Simulation summary

r2SCAN+rVV10 run on wurtzite ZnO with Se on 2.08% of the anion sites, stress-free, Zn48O47Se cell, lowest unconstrained path found for polarization reversal in 48 formula units (remark: not checked against measurements) finished: activation barrier for ferroelectric switching = 63.3 meV per formula unit
RPBE run on Σ13 (431)[-111] symmetric tilt grain boundary in bcc Mo, loaded normal to the GB at 0 K, lateral dimensions fixed, 40-site bicrystal, minimum width 2.7 Å, GB spacing 13 Å, 450 eV cutoff, strain relative to the clean bicrystal length, tension positive (remark: not fully relaxed) finished: tensile stress at 14.25% strain = 17.0 GPa, tensile stress at 15% strain = 15.5 GPa
HSE06 on r2SCAN geometries run on amorphous In-Ga-O with In:Ga = 1:5, O atom (bonded to 2 In and 2 Ga; 3.58 Å from the defect) at interstitial H (charge +1; as a hydroxyl; nearest metals Ga at 2.3 Å, In at 2.4 Å, Ga at 2.5 Å, In at 2.7 Å and Ga at 2.8 Å) (remark: such values missed their lab check; a learned potential made the glass) finished: ¹⁷O quadrupole coupling C_Q (eQV_zz/h) = -2.62 MHz
harmonic transition-state theory on rev-vdW-DF2 run on the reaction Ir(MeCp)* + H* → Ir* + MeCpH* on Ir(100), MeCpH: 1-methylcyclopentadiene (remark: this method missed its lab check on barriers; only an estimate, as no saddle converged) finished: log10 of the forward rate constant in s⁻¹ at 200 °C, per site at unit coverages = -8.9, log10 of the forward rate constant in s⁻¹ at 300 °C, per site at unit coverages = -5.2, log10 of the forward rate constant in s⁻¹ at 400 °C, per site at unit coverages = -2.7, base-10 logarithm of the per-site reverse rate constant in s⁻¹ at 300 °C and unit coverages = 2.6
r²SCAN run on amorphous Ga-Zn-O with Ga:Zn = 5:1, O atom (bonded to 2 Ga and 1 Zn; 3.94 Å from the defect) at interstitial H (charge -1; as H on metal; nearest metals Ga at 1.6 Å, Zn at 1.9 Å, Ga at 3.0 Å, Ga at 3.2 Å and Ga at 3.2 Å) (remark: not checked against measurements; a learned potential made the glass; usually not the lowest form at this charge; without the cell's charged background, about 0.2 eV higher per unit of positive charge; with the core hole its sign may differ) finished: ΔE_B(O 1s, initial state) with respect to the pristine-film O average = 0.16 eV, change in the atom's initial-state O 1s binding energy on introducing the defect = 0.03 eV
r2SCAN on HSE06 geometries run on wurtzite GaN (P63mc), Os on Ga's site, charge 0, spin 1/2, about Cs symmetry, nucleus: Ga with 4 N at 1.95 to 1.96 Å, 3.21 Å from the atom with the most spin finished: C_Q(⁶⁹Ga) = 4.12 MHz, local spin population from Voronoi analysis = 0.007 electrons
transition-state theory on r2SCAN+rVV10 run on amorphous Zn2SiO4, reaction Zn-O + H2 → Zn-H + H-O of one molecule with one Zn-O bond, at one 3.4 Å bond picked for a low transition state, with the attacked Zn bonded to 3 O, and the leaving O to 1 Si and 1 Zn at angles of 107° and 120° to the bond (remark: not checked against measurements; a learned potential made the glass; other bonds change too; may be several orders of magnitude too high; the search is unsure in glasses with a metal; reducing the cations instead may be far more favourable; the attacked bond doesn't fully break; no tunnelling or back reaction) finished: common logarithm of the rate constant in s⁻¹ at T = 25 °C, given a molecule neighboring the bond = 11.0
r2SCAN on HSE06 geometries run on monoclinic HfO2 (P21/c), Nb on Hf's site next to a vacancy of O, charge -2, spin 1/2, on the O site with 4 Hf at a mean 2.20 Å, about C1 symmetry, nucleus: Hf with 7 O at 2.04 to 2.28 Å, 3.45 Å from the atom with the most spin (remark: hardly checked against measurements for such a metal; the isotropic part lacks core polarization) finished: Hf-177 isotropic HFCC = 15.7 MHz, dipolar ¹⁷⁷Hf hyperfine coupling constant T (A∥ = a_iso + 2T) = 0.40 MHz